First-principles data

beta-Si₃N₄, Si–vacancy complex (Si_N–V_N), ground-state structure at each charge state q / DD-r2SCAN (remark: its two charges lie on unlike sites or axes; not checked against measurements) / transition level above valence band (+1/0): 2.48 eV / pressure coefficient of the transition level's height above the valence band (+1/0): 9 meV/GPa / pressure coefficient of the transition level's depth below the conduction band (+1/0): 5 meV/GPa
α-AlF₃, Si-for-F substitution / DFT-HSE06 (remark: a charge may not be stable; the host's gap may be too narrow) / transition level above valence band (+3/+2): 4.78 eV / transition level below conduction band (+3/+2): 5.76 eV / transition level above valence band (+2/+1): 5.01 eV / transition level below conduction band (+2/+1): 5.52 eV
monoclinic InAl₇N₈ [Cm, No. 8], P interstitial defect, atomically ordered alloy / r2SCAN with HSE06 band edges (remark: a lower state may be missing; an unsure finite-size correction; the host's gap may be too narrow) / transition level above valence band (+3/+1): 1.89 eV / transition level below conduction band (+3/+1): 2.64 eV
InP, Cl-for-P substitution / r2SCAN+rVV10 with HSE06 band edges / transition level above valence band (+2/0): 1.24 eV / transition level below conduction band (+2/0): 0.18 eV
interstitial O in amorphous Ga-Zn oxide (Ga:Zn = 1:1), at a site where it rests at charge 0 as a peroxide ion, with O bonded to Ga at 1.91 Å, Zn at 2.00 Å, and O bonded to Ga at 1.89 Å, Zn at 2.32 Å / HSE06 (relaxed in HSE06) (remark: a learned potential made the glass; not checked against measurements, and a related check on crystals missed; one site in one model) / transition level above valence band (0/-2): 1.46 eV
3R-MoS₂ [R3m, No. 160], Ru-for-Mo substitution / DFT-HSE06 (remark: less sure for a partly filled d or f shell) / transition level above valence band (+1/0): 0.32 eV / transition level below conduction band (+1/0): 1.02 eV
Cl adatom on a freestanding 1T-phase HfSe₂ monolayer / r2SCAN+rVV10 (remark: a shallow level, mostly set by the cell's size; depends on the cell's size; one charge is never the lowest in HSE06 (negative U); such values missed their lab check) / transition level above valence band (0/-1): 0.18 eV / transition level below conduction band (0/-1): 0.77 eV / transition level relative to the vacuum level (0/-1): -5.71 eV
α-quartz SiO₂, F–H complex (F_O–Hᵢ), ground-state structure at each charge state q / DFT-HSE06 (remark: the pair may not be bound; not checked against measurements) / transition level above valence band (0/-2): 7.30 eV
4H-SiC, Tc-for-Si substitution, k configuration on the Si sublattice, M(q = +1) = 2 μ_B, M(q = 0) = 1 μ_B / DD-r2SCAN / transition level above valence band (+1/0): 1.85 eV / transition level below conduction band (+1/0): 1.65 eV
F adatom (on S face) on free-standing Janus 2H-MoSSe monolayer / r2SCAN+rVV10 + spin-orbit coupling (remark: such values missed their lab check) / transition level above valence band (+1/0): 0.66 eV / transition level below conduction band (+1/0): 0.94 eV / transition level relative to the vacuum level (+1/0): -5.16 eV / transition level above valence band (0/-1): 1.21 eV / transition level below conduction band (0/-1): 0.38 eV / transition level relative to the vacuum level (0/-1): -4.60 eV
diamond cubic Si [Fd-3m], Re on Si's site / DFT-HSE06 (remark: spin-orbit coupling matters here, and is left out; less sure for a partly filled d or f shell; a charge may not be stable) / transition level above valence band (+1/0): 0.05 eV / transition level below conduction band (+1/0): 1.09 eV [experimental value: Si (Fd-3m): defect level below the conduction band 0.35 eV (single crystal, for Re, donor, DLTS)]
an adatom of Cu on free-standing monolayer h-BN / dielectric-dependent range-separated hybrid r2SCAN (remark: such values missed their lab check) / transition level above valence band (+1/0): 2.61 eV / transition level relative to the vacuum level (+1/0): -5.24 eV / transition level above valence band (0/-1): 6.05 eV / transition level relative to the vacuum level (0/-1): -1.79 eV
Ge, substitutional Se, N↑ − N↓ equivalent to 0 μB at q = +2 and 1 μB at q = +1 / DD-r2SCAN / transition level above valence band (+2/+1): 0.20 eV / transition level below conduction band (+2/+1): 0.50 eV [experimental value: Ge (Fd-3m): defect level above the valence band 0.22 eV (single crystal, for Se, double donor, singly ionised Se+ level, Fermi level spectroscopy), defect level below the conduction band 0.268 eV (for Se, double donor, neutral charge state, photoconductivity spectroscopy)]
AlN, C-for-N substitution, N↑ − N↓ equivalent to 1 μB at q = +4 and 0 μB at q = +3 / DD-r2SCAN (remark: it has rearranged away from the named sites; one charge is never the lowest (negative U); a lower electronic state was found; an unsure charge correction) / transition level above valence band (+4/+3): 1.00 eV / transition level below conduction band (+4/+3): 5.65 eV
Ge adatom on free-standing monolayer GeS (puckered) / r2SCAN+rVV10 (remark: an unsure charge correction; such values missed their lab check) / transition level above valence band (0/-1): 1.89 eV / transition level below conduction band (0/-1): 0.10 eV / transition level relative to the vacuum level (0/-1): -3.45 eV / transition level above valence band (-1/-2): 2.30 eV / transition level below conduction band (-1/-2): -0.32 eV / transition level relative to the vacuum level (-1/-2): -3.04 eV
zinc-blende GeSi [F4̄3m, No. 216], Al-for-Ge substitution / DD-RSH-CAM + a hydrogenic model with r2SCAN's band mass (remark: this method missed its lab check) / transition level above valence band (0/-1): 0.03 eV / transition level below conduction band (0/-1): 0.98 eV
rutile GeO₂, Ru-for-Ge substitution, ground-state structure at each charge state q / DFT-HSE06 (remark: not checked against measurements) / transition level above valence band (0/-1): 2.92 eV / pressure coefficient of the transition level's height above the valence band (0/-1): 12 meV/GPa / pressure coefficient of the transition level's depth below the conduction band (0/-1): 40 meV/GPa
Ti_Mo-V_Te defect pair in a free-standing 2H-MoTe₂ monolayer / dielectric-dependent range-separated hybrid r2SCAN (remark: such values missed their lab check) / transition level above valence band (-1/-2): 1.51 eV / transition level below conduction band (-1/-2): 0.39 eV / transition level relative to the vacuum level (-1/-2): -3.89 eV
beta-Ga₂O₃ [C2/m, No. 12], Cu-for-Ga substitution, on Ga bonded to 6 O at 2.00 Å on average, magnetization 2 μB per cell at charge 0 and 1 μB per cell at charge -1 / HISS (remark: this method missed its lab check) / transition level above valence band (0/-1): 2.29 eV / transition level below conduction band (0/-1): 3.10 eV
α-Al₂O₃, Ru-for-Al substitution, ground-state structure at each charge state q / DFT-r2SCAN (remark: not checked against measurements) / transition level above valence band (0/-1): 3.68 eV / pressure coefficient of the transition level's height above the valence band (0/-1): 9 meV/GPa / pressure coefficient of the transition level's depth below the conduction band (0/-1): 40 meV/GPa
wurtzite GaN [P63mc], Si on N's site, net spin 1 μB at charge +4 and 0 μB at charge +3, in a metastable form at charge +4 / HISS (remark: it has rearranged away from the named sites; one charge is never the lowest (negative U); the same atoms are lower as another defect; an unsure charge correction; this method missed its lab check) / transition level above valence band (+4/+3): 1.02 eV / transition level below conduction band (+4/+3): 3.04 eV
excess Cu atom in non-crystalline La₂O₃, ensemble mean over amorphous models, lowest-energy site in each / DFT-r2SCAN (remark: not checked against measurements; a learned potential made the glass; a charge between them is left out, as it didn't stay on the guest) / transition level above valence band (+1/-1): 2.86 eV
Fe on Hf's site in free-standing monolayer 1T-HfS2 / rev-vdW-DF2 (remark: such values missed their lab check) / transition level above valence band (+2/+1): -1.01 eV / transition level below conduction band (+2/+1): 2.23 eV / transition level relative to the vacuum level (+2/+1): -7.53 eV / transition level above valence band (+1/0): -0.09 eV / transition level below conduction band (+1/0): 1.32 eV / transition level relative to the vacuum level (+1/0): -6.61 eV
monoclinic InGaZnO₄ [P2/m, No. 10], missing O atom, no cation disorder, lowest-energy defect geometry at each charge / DD-r2SCAN (remark: its two charges lie on unlike sites or axes; not checked against measurements) / transition level above valence band (+2/0): 3.07 eV / pressure coefficient of the transition level's height above the valence band (+2/0): -37 meV/GPa / pressure coefficient of the transition level's depth below the conduction band (+2/0): 60 meV/GPa